Calculated properties

amorphous InGaZnO_x (In/Ga/Zn molar ratio 5/1/6), Zn atom (bonded to 4 O; 3.94 Å from the defect) at an O vacancy holding one H (charge -1; as H on metal; the missing O was bonded to 4 In; nearest metals In at 1.5 Å, In at 2.1 Å, In at 2.2 Å, In at 2.5 Å and Zn at 3.7 Å) / r2SCAN (remark: not checked against measurements; a learned potential made the glass; it may ionize in a larger cell; metals trap two of the electrons, and in HSE06 such forms are almost never as stable as charge +1; without the cell's charged background, about 0.2 eV higher per unit of positive charge; with the core hole its sign may differ) / initial-state chemical shift of the Zn 1s binding energy from its mean in the defect-free film -0.11 eV / initial-state chemical shift of the Zn 1s XPS binding energy from the same atom's defect-free value -0.09 eV
Ru(0001) (clean surface), C atom (bonded to 3 H and C; one of 3 alike) of intact adsorbed dicobalt hexacarbonyl tert-butylacetylene, coverage 0.63 per nm² / r2SCAN on r2SCAN+rVV10 geometries (remark: partly dissociated, with a bond stretched by over 18%; a charge-transfer final state, so the main line may lie higher) / Bader charge on C in the core-hole state, including the charge of the hole -1.10 e / adsorbate Bader electron gain in the core-hole state (overstates charge transfer) 0.69
H_i near the nitrided SiO2/4H-SiC(11-20) interface, 2.1 Å into the amorphous SiO2 from interface 1, bonded to 1 N at charge +1, bonded to 1 Si at charge -1 / TASK (remark: one site in one model; its rebonding leaves an atom further out short of a bond; its depth differs with its charge; the same calculation in HSE06 missed its lab check) / U_eff = E(q+1) + E(q−1) − 2E(q) at q = 0 -1.50 eV
α-Al2O3 [R-3c], Mo on Al's site, net spin 1 μB at charge -2 and 0 μB at charge -3 / DD-r2SCAN + one-dimensional multiphonon theory with HSE06 coupling (remark: depends on where the coupling is taken; such values missed their lab check badly, and real capture can be far faster) / electron capture cross section by direct multiphonon emission at 300 K for the defect in charge state -2 5.7e-22 cm²
trimolybdenum silicide [Pm-3n, no. 223], interstitial rhenium / PBEsol on r2SCAN geometries (remark: not checked against measurements; it pushes an atom of Si off its site) / Re defect formation energy (reference: elemental bulk Re) 7.30 eV
the reaction MoH2Cp2(g) + 2 SiHCl3(g) + 3 H2(g) → MoSi2(s) + CpH(g) + 3/2 C2H4(g) + C2H2(g) + 6 HCl(g) / ωB97M(2) with measured sublimation enthalpies and rev-vdW-DF2's formation energy of the solid (remark: the same calculation in ωB97M-V missed its lab check) / 298 K reaction enthalpy 5.11 eV
the reaction Mo(PhEt)2* → Mo(PhEt)* + PhEt* on Mo(321) precovered with 7.8 H per nm², 1.67 nm² cell, PhEt: ethylbenzene / harmonic transition-state theory on RPBE//rev-vdW-DF2 (remark: an adsorbate's ring lies on the surface, and has nearly left its metal; DFT didn't follow the whole path; may be too fast, as any rise to the separated fragments isn't counted) / 200 °C forward rate constant, log10(k/s⁻¹) 8.9 / 300 °C forward rate constant, log10(k/s⁻¹) 9.7 / 400 °C forward rate constant, log10(k/s⁻¹) 10.2
gallium arsenide, boron replacing gallium paired with interstitial hydrogen, charge -1, C3v symmetry, local vibrational mode: the 3rd highest of 4, 2-fold degenerate / r2SCAN / ν_harm 536 1/cm / harmonic wavenumber for a supercell of 64 lattice sites with single-k-point sampling 529 1/cm / mode wavenumber in the harmonic approximation (defect B as B-10 rather than B-11) 560 1/cm
α-cristobalite SiO2(101) with 4.9 single silanols per nm², reaction O-AlMe2* + tBuOH → O-AlMe(OtBu)* + CH4 (co-reactant's ligand exchange; following O-H* + AlMe3 → O-AlMe2* + CH4; the grafted Al is bonded to one O and one OH of the surface), 1.63 nm² cell / rev-vdW-DF2//r2SCAN+rVV10 (remark: not checked against measurements) / reactant adsorption energy (negative if bound) -1.12 eV / reaction energy from separated reactants to separated products -1.18 eV / E(separated products) − E(separated reactants) at the best site found -1.98 eV / energy of the adsorbed products relative to the separated reactants, prior to desorption -1.43 eV / energy of desorption of the volatile reaction product 0.25 eV
gallium zinc oxide (amorphous, 1 Ga per 2 Zn), O atom (bonded to 2 Ga and 1 Zn; 2.85 Å from the defect) at an O vacancy (charge +2; the missing O was bonded to 1 Ga and 2 Zn; nearest metals Zn at 2.3 Å, Zn at 2.6 Å, Ga at 2.9 Å, Zn at 3.1 Å and Zn at 3.1 Å) / LAK on r2SCAN geometries (remark: such values missed their lab check; a learned potential made the glass) / ¹⁷O quadrupole coupling C_Q (eQV_zz/h) 3.98 MHz
rhombohedral bismuth(III) selenide [R-3m, no. 166], copper replacing bismuth, with the pure elements as reservoirs / rev-vdW-DF2 with HSE06 band edges (remark: not checked against measurements) / formation energy (EF = Eg/2) 1.51 eV / energetically most favorable charge state, Fermi level halfway between VBM and CBM -2 e
Gd-doped monoclinic Hf0.75Zr0.25O2 (P21/c) with Gd on 6.25% of cation sites and charge-compensating vacancies on 1.56% of O sites, stress-free, one quasi-random Hf23Zr7Gd2O63 cell / r2SCAN+rVV10 / density (ρ) 8.987 g/cm3 / effective frequency of the polar lattice vibrations 341 1/cm
indium zinc oxide (amorphous, 2 In per 1 Zn), In atom (neighbours O at 2.01, 2.01, 2.05 and 2.08 Å; nearest metal In at 3.06 Å; 2.52 Å from the defect) at an O vacancy (charge +2; the missing O was bonded to 4 In; nearest metals In at 2.4 Å, In at 2.5 Å, In at 2.5 Å, In at 2.7 Å and Zn at 3.5 Å) / LAK ΔSCF on r2SCAN geometries (remark: not checked against measurements; a learned potential made the glass; without the cell's charged background, about 0.2 eV higher per unit of positive charge) / In 3d XPS binding energy shift vs. the mean over In atoms in the defect-free film -0.03 eV
transition state of the gas-phase ligand exchange Ir(Me-amd)(CO)2 + AlH3 → IrH(CO)2 + AlH2(Me-amd), singlet path, step 1 of 2; Me-amd: N,N'-dimethylacetamidinate / ωB97X-D3(BJ) / unsigned imaginary frequency νi 51 1/cm / additional inter-reactant Ir–Al bond distance 2.75 Å / Mayer bond order (MBO) of the additional Ir–Al bond linking the reactants 0.19 / Hirshfeld group charge Q of the atoms originating from the first reactant 0.18 e
Al(111)-supported Re3 cluster, lowest form found, unreacted with the surface / r2SCAN+rVV10 (remark: this method missed its lab check; rests on an intact structure that is metastable against reacting with the surface) / island binding energy per atom with respect to well-separated adatoms (> 0 if bound) 1.27 eV / detachment energy of one atom to an isolated adatom 1.92 eV / energy per metal atom referenced to the bulk phase of the metal 2.57 eV / mean adsorption energy per atom relative to free atoms (positive = exothermic) 5.39 eV
the reaction CHCHCCHCH* → CHCHCCHC* + H* on Si-terminated HfSi(210) (axes b < c < a) / RPBE//rev-vdW-DF2 (remark: not checked against measurements) / energy change of the surface reaction, each species adsorbed on its own 0.18 eV
interstitial O in amorphous Ga-Zn oxide (Ga:Zn = 1:1), mean over 4 sites with 1 Ga + 2 Zn around the defect's anion / HSE06 (remark: a learned potential made the glass; not checked against measurements; a lower hop is often missed) / lowest single-hop barrier (charge -2, the spare oxide ion moves on) 0.85 eV
dititanium nitride [P4_2/mnm, no. 136], mode I cleavage on (101), anti-rutile-type structure, cut between atomic planes 1.05 Å apart, with Ti outermost on both sides / r2SCAN / number of broken bonds per unit area 14.0 per nm² / constrained (uniaxial-strain) modulus M normal to the plane 433 GPa
β-silicon carbide, boron replacing silicon paired with a carbon-on-silicon antisite, 3C polytype, charge 0, spin 1/2, about Cs symmetry, nucleus: B with 3 C at 1.64 Å, part of the defect, 2.61 Å from the atom with the most spin / HSE06 / CQ(¹¹B) 4.06 MHz / asymmetry parameter of the electric-field-gradient (EFG) tensor 0.01 / ∫(ρ↑ − ρ↓) dV over the atom's Voronoi cell 0.029 electrons / p contribution to the site's PAW-sphere spin magnetisation 0.003 electrons
reaction Ru(dmbd)(CO)3* → Ru(dmbd)(CO)2* + CO* on Al-terminated RuAl(100) precovered with 4.3 C2H5 per nm², 1.61 nm² cell, dmbd: 2,3-dimethylbutadiene / RPBE//rev-vdW-DF2 (remark: the saddle has no imaginary mode on a rigid slab; the reactant is unbound in this method, so this means little) / barrier height from the adsorbed reactant to the transition state 3.13 eV
indium gallium oxide (amorphous, 1 In per 5 Ga), H atom (neighbours Ga at 1.58 Å (which has 4 O); nearest O at 2.45 and 2.55 Å) at an O vacancy with one H 2.2 Å away (charge -1; as H on metal; the missing O was bonded to 3 Ga; the metals nearest to the vacant site are Ga at 1.5 Å, Ga at 1.6 Å, Ga at 2.2 Å, In at 3.2 Å and Ga at 3.4 Å) / r2SCAN (remark: such values missed their lab check, which had only other elements; a learned potential made the glass; metals trap two of the electrons, and in HSE06 such forms are almost never as stable as charge +1) / nuclear quadrupole coupling constant C_Q of ²H 0.066 MHz / EFG tensor asymmetry 0.12
GaAl3P4 [P-43m], Be on Ga's site, an ordered alloy, with the pure elements as reservoirs / rev-vdW-DF2 with HSE06 band edges (remark: not checked against measurements) / formation energy (EF = Eg/2) 0.36 eV / energetically most favorable charge state, Fermi level halfway between VBM and CBM -1 e
beta-silicon nitride, carbon replacing silicon paired with magnesium replacing silicon, in its lowest form at each charge / HSE06 (remark: not checked against measurements) / relaxation volume in charge state -2 with the Fermi level at the valence band maximum 5.2 Å^3 / relaxation volume for q = -2, EF at the CBM 0.8 Å^3 / dE_f/dε_∥ ((001) biaxial strain, tension positive, charge state -2, EF = E_VBM) -181 meV/% / lowest slope of formation energy vs. tensile strain among defect orientations, uniaxial stress along [100], charge -2, Fermi level at the valence band maximum -153 meV/% / strain coefficient of the formation energy (tension positive) for uniaxial loading along [100] with free lateral relaxation, most positive over orientations, charge -2, Fermi level at EV 71 meV/%
indium gallium oxide (amorphous, 3 In per 1 Ga), In atom (bonded to 5 O at 2.07 to 2.36 Å), defect-free, quenched sample 5 / HSE06 on r2SCAN geometries (remark: such values missed their lab check, which had only other elements; a learned potential made the glass) / C_Q (e²qQ/h) of ¹¹⁵In 273 MHz